Computed values

LAK run on shandite Ni3Pb2S2, r2SCAN structure finished: v_F (Fermi-surface average) = 3.29 ×10⁵ m/s
r2SCAN-D4//ωB97X-D3(BJ) run on unimolecular decomposition of Co(O)H(g) to CoO(g) and H(g) (remark: not checked against measurements) finished: BDE(0 K) = 2.54 eV
B2GP-PLYP-D3(BJ)//ωB97X-D3(BJ) run on gaseous NBr3, name: nitrogen tribromide finished: IP_vert = 9.68 eV
ωB97M-V//ωB97X-D3(BJ) run on gaseous MoBr3Cl (remark: the singlet is spin-contaminated, so the true gap may be twice this) finished: singlet energy relative to the triplet = 33.8 kJ/mol
ωB97M-V//r2SCAN+rVV10 run on amorphous SiO2 with 4.1 OH/nm², reaction O-H* + HfCl4 → O-HfCl3* + HCl at a full inhibitor layer of butyl(dimethylamino)dimethylsilane (bound by SiMe2(nBu)(NMe2) + H* → SiC6H15* + C2H7N; 2.1 per nm²), 1.45 nm² cell (remark: not checked against measurements; one patch of a glass that a learned potential made; the slab has a lower form) finished: energy of the adsorbed products relative to the separated reactants = -0.23 eV
binary-encounter-Bethe (BEB) theory on Hartree-Fock orbitals with an ωB97M-V threshold run on gaseous MoBr(CO)4, name: bromotetracarbonylmolybdenum (remark: not checked against measurements; Hartree-Fock's electronic state may differ from DFT's) finished: total ionisation cross section σ_ion for 10 eV electrons = 0.234 Å², total ionisation cross section σ_ion for 12 eV electrons = 1.11 Å², total ionisation cross section σ_ion for 15 eV electrons = 3.00 Å², total ionisation cross section σ_ion for 20 eV electrons = 5.99 Å², total ionisation cross section σ_ion for 30 eV electrons = 11.6 Å², total ionisation cross section σ_ion for 50 eV electrons = 16.6 Å²
r2SCAN on HSE06 geometries run on 3C-SiC in F-43m, O on C's site, 3C polytype, charge +1, spin 1/2, about Td symmetry (remark: the cell is far too small for this state) finished: total carbon spin population = 0.21 electrons, total oxygen spin population = 0.02 electrons, total silicon spin population = 0.77 electrons
DFT (r2SCAN) run on hafnium dioxide (HfO2) in Pca2_1, hafnium-site vacancy (VHf), net spin 0 μB at charge -2 and 1 μB at charge -3, in a metastable form at charge -3 (remark: one charge is never the lowest (negative U); one vibration describes it poorly; from an extrapolated curve; such values missed their lab check) finished: Huang–Rhys factor in charge state -2, starting from the geometry of charge state -3 = 22, Huang–Rhys factor in charge state -3, starting from the geometry of charge state -2 = 91